Simulation summary

formula; symmetry; case; functional; remark; result
ferroelectric orthorhombic hafnium(IV) oxide; -; H_i, N↑ − N↓ equivalent to 1 μB at q = 0 and 0 μB at q = -1, higher-lying local minimum at q = 0; DD-r2SCAN; "one charge is never the lowest (negative U); such values missed their lab check"; "vertical emission energy if radiative (electron capture at charge 0) 1.39 eV; vertical photoionization energy (electron release from charge -1) 5.78 eV; vertical emission energy if radiative (hole capture at charge -1) 1.10 eV; vertical photoionization energy (hole release from charge 0) 5.49 eV"
quartz (silicon(IV) oxide); P3221, #154; Bi_Si, total spin moment of 1 μB in the 0 charge state and 0 μB in the -1 charge state; r2SCAN; such energies were too low in their lab check; "vertical emission energy if radiative (electron capture at charge 0) 2.92 eV; vertical photoionization energy (electron release from charge -1) 5.38 eV; vertical emission energy if radiative (hole capture at charge -1) 1.23 eV; vertical photoionization energy (hole release from charge 0) 3.69 eV"
diamond cubic elemental silicon; -; Sn_Si–v_Si pair, total spin moment of 2 μB in the 0 charge state and 1 μB in the -1 charge state; HSE06; "it has rearranged away from the named sites; the spin is unsure; such energies were too low in their lab check"; "vertical emission energy if radiative (electron capture at charge 0) 0.40 eV; vertical photoionization energy (electron release from charge -1) 0.50 eV; vertical emission energy if radiative (hole capture at charge -1) 0.64 eV; vertical photoionization energy (hole release from charge 0) 0.74 eV"
wurtzite gallium mononitride; P63mc, #186; Sc_Ga–v_N pair, total spin moment of 1 μB in the +2 charge state and 0 μB in the +1 charge state; HISS; such values missed their lab check; "vertical emission energy if radiative (electron capture at charge +2) 2.27 eV; vertical photoionization energy (hole release from charge +2) 1.79 eV"